- HfTiB4 (P6/mmm): r2SCAN formation energy -1.09 eV/atom
- Ca4AsTe2Cl (I4/mmm): PBEsol lowest zone-center optical phonon frequency (negative if imaginary) 41.14 cm⁻¹, mean high-frequency relative permittivity 6.524, orientationally averaged refractive index in the long-wavelength limit 2.554
- In3Pb (Pm-3m): HSE06 (remark: doubtful: it includes the strain energy of another functional's geometry) formation energy 0.00 eV/atom
- ZrTiSi2O8 (Immm), on the lattice of ZrTiGe2O8: evGW0@r2SCAN theoretical direct band gap 3.301 eV
- Cs2H4AsP (Imm2): AFQMC atomization energy per atom 2.525 eV/atom
- PbZn3S2Se2 (Cmm2): LDA formation energy -0.60 eV/atom
- Ba2SH2 (I4/mmm): optB88-vdW highest zone-center phonon frequency of the computed cell 943.0 cm⁻¹
- A15 Mo3Ir, pressure: 5 GPa: AM05 V/N 14.8 Å3/atom